When ZrW3Te8 in Pm is calculated with DFT-PBEsol (remark: doubtful: it includes the strain energy of another functional's geometry), the formation energy is -0.2 eV per atom. We ran PET-OMAD-S (machine-learned potential) on Al1 As6 Ga5 in P31m, No. 157 and found that its formation energy is -0.3 eV per atom. When B3 C1 Ir6 Lu1 Y1 in P-6m2, No. 187 is calculated with RPBE, the formation energy is -0.5 eV per atom. When ScGa in Pm-3m is calculated with DFT (LDA) (remark: doubtful: it includes the strain energy of another functional's geometry), the formation energy is -0.6 eV per atom.